First-principles data

formula, space group, system, theory, remark, result
tetragonal Hf₄PtPd, P4/mmm, uniaxial strain ∥ [001]: +2.4%, PBEsol, -, min. optical phonon freq. at Γ (imag. as negative) 61.86 cm-1
rhombohedral GaAl₃SbAs₃, R3m, uniaxial strain ∥ [11̄00]: -1.2%, HSE06, -, calculated minimum vertical band gap 1.329 eV; E(ε) − E(0) 1.214 meV atom⁻¹; uniaxial tensile stress (negative in compression) -1.325 GPa
tetragonal Ti₂AgCu, P4mm, -, PET-MAD-S 1.6 (machine-learned potential), -, bulk modulus K 118 GPa
tetragonal SrCaHf₂N₄, P4mm, (001)-plane biaxial strain: -0.8%, r2SCAN+D3(BJ), without LO-TO splitting, top zone-centre optical mode 757 cm-1